First-principles data

Calculations on Li2Ba2UO6 in R-3m with r2SCAN shifted to the HSE06 gap yield an onset of direct absorption at 1 per μm of 4.81 eV, a computed onset above band gap of 0.62 eV, an onset of direct absorption at 10 per μm of 5.14 eV, a direct absorption at 589 nm of 0.00 per μm and an efficiency of an ideal solar cell 0.5 μm thick by direct absorption of 0.0 %.
Calculations on MnTi₂Te₄ in No. 12 with DFT (r2SCAN) yield an electrons per atom (filled shells, Mn 3d) of 5.4, a band centre from the Fermi level (filled shells, Mn 3d) of -3.59 eV, an electrons per atom (filled shells, Ti 3d) of 2.8, a band centre from the Fermi level (filled shells, Ti 3d) of -1.92 eV, an electrons per atom (filled shells, Te 5s) of 1.8 and a band centre from the Fermi level (filled shells, Te 5s) of -11.49 eV.